DFT results

SnGeSi4O12 (C2) / PBEsol / me* 0.62 mₑ
6R-PbI2, two-dimensional crystal, 3 layers / LDA / me* 0.24 mₑ
monoclinic Ag6AsPS8 (Pm, no. 6) / PBE+D3(BJ) / me* 0.18 mₑ
Cd6Hg2MgZnSe10 (P1) / PBEsol / me* 0.04 mₑ
monoclinic Ga3InN4 (Cm, no. 8) / LDA / me* 0.12 mₑ
monoclinic WMoS2Se2 (Pm, no. 6), two-dimensional crystal, 1 layer / GLLB-SC / me* 0.41 mₑ
orthorhombic Sc4InN5 (Immm, no. 71) / PBEsol / me* 0.30 mₑ
monoclinic AsPTe3 (C2/m, no. 12), two-dimensional crystal, 2 layers / r2SCAN / me* 0.09 mₑ
rhombohedral BiSbTe3 (R3m, no. 160), two-dimensional crystal, 2 layers / LDA / me* 0.08 mₑ
thortveitite-type Y2Si2O7 / SCAN / me* 0.54 mₑ
monoclinic CaY2Te2Se2 (P2/m, no. 10) / vdW-DF-cx (remark: doubtful) / me* 0.33 mₑ
tellurobismuthite (Bi2Te3), two-dimensional crystal, 2 layers / r²SCAN+D3(BJ) / me* 0.10 mₑ
Ga3Al2P4As (R3m) / BLYP / me* 0.13 mₑ
triclinic Ba3B6SnGeO16 (P1, no. 1) / PBEsol / me* 0.76 mₑ
rhombohedral Li9PN2 (R-3m, no. 166) / LDA / me* 0.36 mₑ
trigonal Hf3TiSi2C6 (P31m, no. 157) / LDA / me* 0.35 mₑ